compound & symmetry & system & theory & remark & ionization energy [eV] \\
\hline
Zn2STe & R3m & (11-20) surface, 8.1 Å film & HSE06@PBE & - & 6.02 \\
BaLaCuS3 & P21/m & (010) surface, 8.1 Å film & r²SCAN & - & 4.27 \\
RbTlI2 & R-3m & (10-10) surface, 8.7 Å film & PBEsol & - & 5.10 \\
orthorhombic CuGeO3 & - & two-dimensional structure, 1L & HSE12 & not the ground state & 8.51 \\
ordered MoS1.5Te0.5 & C2/m, No. 12 & two-dimensional structure, 2-layer slab & rVV10 & - & 5.98 \\
BeF3Rb & P2_12_12_1, No. 19 & (001) surface plane, 18.8 Å thick layer & HSEsol & - & 8.87 \\
wolframite-type GaO4Ta & - & (010) surface plane, 5.6 Å thick layer & HSE06 & doubtful: the cells may differ in a second way, such as a distortion that only some of them made, so their differences needn't come from the stated change & 8.50 \\
N2OTaY & Pmc2_1, No. 26 & (010) surface plane, 18.4 Å thick layer & PBEsol & - & 5.20 \\
orthorhombic CrO3Y & - & (001) surface plane, 7.8 Å thick layer & PBEsol & not the ground state & 3.85 \\
Yb2Si2O7 & - & (110) film, about 11 Å thick, with S for the outermost O & r²SCAN & 4f levels left out & 7.03 \\
AsGaInN & R3m, No. 160 & (11-20) surface plane, 7.4 Å thick layer & LDA & - & 4.97 \\
Ga3BN3P & P3m1 & (11-20) surface, 6.4 Å film & vdW-DF2 & - & 5.67 \\